* amorphous oxide of Ga and Zn in the atomic ratio 1:5, Zn atom (neighbours O at 1.89, 1.97 and 2.01 Å; nearest metal Zn at 2.58 Å; 2.1 Å from the defect) at an O vacancy (charge +1; the missing O was bonded to 4 Zn; nearest metals Zn at 1.6 Å, Zn at 2.1 Å, Zn at 2.7 Å, Zn at 2.7 Å and Ga at 3.2 Å): LAK on r2SCAN geometries (remark: a learned potential made the glass; this form is never the stable one in HSE06) net s spin on the atom (in its PAW sphere) 0.059 electrons, net p spin on the atom (in its PAW sphere) 0.066 electrons, net d spin on the atom (in its PAW sphere) 0.002 electrons